DFT results

When In4AsSb3 in Fmm2 is calculated with GGA-PBEsol, the ΔE relative to the Pmm2 configuration is -1.877 meV atom⁻¹.

We ran LDA on IrCoNi2Al4 in Fmmm (remark: doubtful: it includes the strain energy of another functional's geometry) and found that its ΔE relative to the Pmm2 configuration is 2.125 meV atom⁻¹.

We ran MACE-MPA-0 (machine-learned potential) on tetragonal GaInPAs in I-4m2, No. 119 and found that its ΔE relative to the Pmm2 configuration is 5.527 meV atom⁻¹.

When AlGaSSe2 in Imm2 is calculated with GGA-PBEsol, the ΔE relative to the Pmm2 configuration is 0.303 meV atom⁻¹.